[DFT (r2SCAN)] Mg4AuO5 (I4/m): density of states within about 0.4 eV of the Fermi level = 0.107 states/eV per atom
[hybrid DFT (HSE06)] (010)-oriented CdS surface (Pmmn), film 6.4 angstroms in thickness: calculated band gap = 2.7 eV [lab value: bulk CdS (hexagonal (greenockite)): band gap 2.42 eV (direct)]